DFT results

Crystal	Symmetry	System	Method	Remark	Electron affinity [eV]	measured
ordered GeS₀.₅Se₀.₅	Pmc2₁	2D slab, 1 ML	DFT-LDA	-	3.6	-
ordered In₀.₅Ga₀.₅Se	P3̄m1	2D slab, 2-layer slab	r²SCAN+D4	-	4.2	-
Ge2BiSb3Te8	Pm	sheet, 1 layer	r²SCAN	doubtful	4.1	-
(112̄0)-oriented ferroelectric LN surface	-	5.1 Å thick	GGA-PBEsol	-	2.8	LiNbO3 (R3c): electron affinity = 1.5 eV
MoSTe	-	sheet	HSE	doubtful	3.8	-
Ga2AlPAs2	Imm2	(010) surface, 5.9 Å film	r²SCAN	-	5.1	-
scheelite-type PbWO4	I41/a	(001) surface, 12.2 Å film	GGA-PBE	-	4.1	-
ScInN2	P3m1	(11-20) surface, 5.3 Å film	GGA-PBE	-	3.5	-